With PBEsol, we obtain for Mo3Co [Cmmm] a B0 of 277 GPa.
Calculations on ZnHg2Te3 [I-4m2] with PET-MAD-S 1.6 (machine-learned potential) yield a B0 of 42 GPa.
Calculations on LaPdZn2Si [I4mm] with MACE-MPA-0 (machine-learned potential) yield a B0 of 79 GPa.
Calculations on KNaYScS4 [P2/m] with PBEsol yield a B0 of 50 GPa.
With PET-OMAD-S (machine-learned potential), we obtain for Ga2BSb3 [P3m1] a B0 of 60 GPa.
Calculations on ScNi5 [F-43m] with PBEsol yield a B0 of 186 GPa.
Calculations on SnInAsSe [P3m1] with rev-vdW-DF2 yield a B0 of 31 GPa.
Calculations on C2BrNO [P-1] with rVV10 yield a B0 of 9 GPa.
Calculations on Na2LaBiSe4 [P2/m] with MACE-MPA-0 (machine-learned potential) yield a B0 of 33 GPa.
Calculations on HfMoCN [P31m] with PBEsol yield a B0 of 264 GPa.
With HSE06, we obtain for LaSc2NC2 [P-3m1] a B0 of 139 GPa.
Calculations on Cu2ZnPbS4 [I-42m] with PBEsol yield a B0 of 73 GPa.